Computed values

1. Al2B3P4N (space group R3m): r²SCAN density 2.686 g/cm³, mean distance to the nearest neighbour 1.964 Å, lattice constant a 3.370 Å, lattice constant c 42.29 Å, mean distance from the N site to its 4 nearest neighbours 1.896 Å
2. magnesium scandium carbide MgSc₂C (space group R3̄m): r²SCAN density 2.720 g/cm³, mean distance to the nearest neighbour 2.533 Å, lattice constant a 3.311 Å, lattice constant c 24.35 Å, mean distance from the C site to its 6 nearest neighbours 2.273 Å
3. Sr2ZnHg3Al4 (space group Amm2): r²SCAN density 6.962 g/cm³, mean distance to the nearest neighbour 2.769 Å, lattice constant a 6.227 Å, lattice constant b 6.168 Å, lattice constant c 11.80 Å, mean distance from Zn to its 5 nearest neighbours 2.589 Å
4. intermetallic Pt₃Au₅ (space group R3̄m): r²SCAN density 19.64 g/cm³, lattice constant a 5.676 Å, mean distance from the Au site to its 12 nearest neighbours 2.864 Å
5. dicopper antimonide (Cu₂Sb) (space group Fm3̄m): r²SCAN density 7.580 g/cm³, mean distance to the nearest neighbour 2.606 Å, lattice constant a 6.019 Å, mean distance from the Cu site to its 4 nearest neighbours 2.606 Å [lab value: Cu2Sb (P4/nmm): density 8.339 g/cm³]
6. intermetallic Au₃AgZn₂ (space group P4/mmm): r²SCAN density 14.15 g/cm³, mean distance to the nearest neighbour 2.723 Å, mean distance from Ag to its 12 nearest neighbours 2.965 Å
7. Hf3TiC2N2 (space group P-6m2): r²SCAN density 11.39 g/cm³, mean distance to the nearest neighbour 2.236 Å, lattice constant a 3.143 Å, lattice constant c 10.83 Å, mean distance from the Ti site to its 6 nearest neighbours 2.202 Å
8. indium bismuth oxide In₂BiO₂ (space group Fmmm): r²SCAN density 8.173 g/cm³, mean distance to the nearest neighbour 2.439 Å, mean distance from In to its 4 nearest neighbours 2.172 Å
9. intermetallic Lu₂PdAg (space group P4/mmm): PBEsol density 11.42 g/cm³, mean distance to the nearest neighbour 2.961 Å, lattice constant a 3.423 Å, lattice constant c 7.003 Å, mean distance from the Lu site to its 14 nearest neighbours 3.186 Å
10. AgCuAl2 (space group I-4m2): PBEsol density 6.355 g/cm³, mean distance to the nearest neighbour 2.719 Å, lattice constant a 3.845 Å, lattice constant c 7.966 Å, mean distance from the Ag site to its 12 nearest neighbours 2.752 Å
11. MgPbSn₄Se₃S₃ (space group P2/m): PBEsol density 5.852 g/cm³, mean distance to the nearest neighbour 2.809 Å, lattice constant a 7.205 Å, lattice constant b 4.100 Å, lattice constant c 9.985 Å, β of the conventional cell 90.03 °
12. silver copper aluminum telluride AgCuAl₂Te₄ (space group I4̄): r²SCAN density 5.265 g/cm³, mean distance to the nearest neighbour 2.632 Å, lattice constant a 6.188 Å, lattice constant c 12.12 Å, mean distance from the Al site to its 4 nearest neighbours 2.640 Å
13. hafnium zirconium vanadium nitride Hf₂Zr₃VN₆ (space group P6̄2m): r²SCAN density 9.248 g/cm³, mean distance to the nearest neighbour 2.236 Å, lattice constant a 5.391 Å, lattice constant c 5.462 Å, mean distance from the V site to its 6 nearest neighbours 2.225 Å
14. intermetallic Sc₃NiAl₅ (space group P6̄2m): r²SCAN density 3.452 g/cm³, mean distance to the nearest neighbour 2.631 Å, lattice constant a 6.691 Å, lattice constant c 4.076 Å, mean distance from the Sc site to its first shell of neighbours 2.719 Å
15. intermetallic MgYPt₂ (space group P4/mmm): r²SCAN density 11.28 g/cm³, mean distance to the nearest neighbour 2.852 Å, lattice constant a 3.481 Å, lattice constant c 6.114 Å, mean distance from the Mg site to its 14 nearest neighbours 3.050 Å
16. zirconium gallium sulfide Zr₂GaS₄ (space group P2/m): PBEsol density 3.966 g/cm³, mean distance to the nearest neighbour 2.603 Å, lattice constant a 6.177 Å, lattice constant b 3.563 Å, lattice constant c 7.241 Å, β of the conventional cell 91.91 °
17. SrH2CdO2Cl2 (space group P3m1): HSE06 density 3.742 g/cm³, mean distance to the nearest neighbour 1.771 Å, lattice constant a 3.921 Å, lattice constant c 10.16 Å, mean distance from the Sr site to its 3 nearest neighbours 2.413 Å
18. lutetium indium aluminum oxide LuInAl₂O₆ (space group P3̄m1): HSE06 density 6.594 g/cm³, mean distance to the nearest neighbour 1.928 Å, lattice constant a 3.310 Å, lattice constant c 11.67 Å, mean distance from the Lu site to its 6 nearest neighbours 2.197 Å
19. Sr₂MgB₂S₆ (space group C2/m): r²SCAN density 2.951 g/cm³, mean distance to the nearest neighbour 2.101 Å, lattice constant a 11.11 Å, lattice constant b 6.367 Å, lattice constant c 7.459 Å, β of the conventional cell 118.1 °
20. intermetallic ZrFe₄Au (space group F4̄3m), ε_biax = -1.5% in the (001) plane: r²SCAN density 10.17 g/cm³, mean distance to the nearest neighbour 2.562 Å, shortest distance from Au to its first shell of neighbours 2.857 Å, longest distance from Au to its first shell of neighbours 3.005 Å, strain normal to the (001) plane 1.457 %
21. zirconium niobium nitride ZrNb₃N₄ (space group I4/mmm): r²SCAN density 8.005 g/cm³, mean distance to the nearest neighbour 2.220 Å, lattice constant a 4.456 Å, lattice constant c 8.899 Å, mean distance from the Nb site to its 6 nearest neighbours 2.225 Å
22. intermetallic Hf₂ZrIn (space group P4/mmm): r²SCAN density 10.44 g/cm³, mean distance to the nearest neighbour 3.135 Å, lattice constant a 3.135 Å, lattice constant c 9.111 Å, mean distance from the Hf site to its 12 nearest neighbours 3.164 Å
23. molybdenum germanide MoGe (space group Pm3̄m): r²SCAN density 9.338 g/cm³, mean distance to the nearest neighbour 2.690 Å, lattice constant a 3.107 Å, mean distance from the Ge site to its 8 nearest neighbours 2.690 Å
24. lead diselenide (PbSe₂) (space group P4₂/mnm): r²SCAN density 6.525 g/cm³, mean distance to the nearest neighbour 2.803 Å, lattice constant a 6.632 Å, lattice constant c 4.225 Å, mean distance from the Se site to its 3 nearest neighbours 2.818 Å
25. titanium niobium aluminum nitride Ti₃NbAl₂N₂ (space group P3m1): r²SCAN density 4.965 g/cm³, mean distance to the nearest neighbour 2.274 Å, lattice constant a 2.988 Å, lattice constant c 13.78 Å, mean distance from the Nb site to its 3 nearest neighbours 2.189 Å
26. calcium magnesium hydride CaMg₂H₆ (space group P4/mmm): HSE06 density 1.482 g/cm³, mean distance to the nearest neighbour 1.955 Å, lattice constant a 3.691 Å, lattice constant c 7.794 Å, mean distance from the Ca site to its 12 nearest neighbours 2.487 Å
27. NaBaAlH6 (space group F-43m): r²SCAN density 2.825 g/cm³, mean distance to the nearest neighbour 1.960 Å, lattice constant a 7.689 Å, mean distance from the Ba site to its 12 nearest neighbours 2.724 Å
28. MnCo (space group Pmma): PBEsol density 9.388 g/cm³, mean distance to the nearest neighbour 2.404 Å, lattice constant a 3.892 Å, lattice constant b 2.425 Å, lattice constant c 4.268 Å, mean distance from the Co site to its 12 nearest neighbours 2.424 Å
29. lanthanum indium gallium oxide La₂InGaO₆ (space group R3̄): r²SCAN density 7.182 g/cm³, mean distance to the nearest neighbour 2.080 Å, lattice constant a 5.726 Å, lattice constant c 13.64 Å, mean distance from Ga to its 6 nearest neighbours 1.985 Å, mean distance from In to its 6 nearest neighbours 2.143 Å
30. intermetallic CaLiAl (space group P6̄2m): r²SCAN density 1.601 g/cm³, mean distance to the nearest neighbour 3.022 Å, lattice constant a 8.050 Å, lattice constant c 4.103 Å, mean distance from the Li site to its 12 nearest neighbours 3.318 Å
31. intermetallic Ca₃Cd₂Al (space group P4/mmm): r²SCAN density 3.809 g/cm³, mean distance to the nearest neighbour 3.265 Å, lattice constant a 3.761 Å, lattice constant c 11.47 Å, mean distance from the Cd site to its 14 nearest neighbours 3.503 Å
32. tantalum niobium nitride Ta₂NbN₃ (space group P6̄2c): r²SCAN density 12.06 g/cm³, mean distance to the nearest neighbour 2.079 Å, lattice constant a 5.209 Å, lattice constant c 5.824 Å, mean distance from Ta to its 3 nearest neighbours 2.102 Å, mean distance from Nb to its 3 nearest neighbours 2.169 Å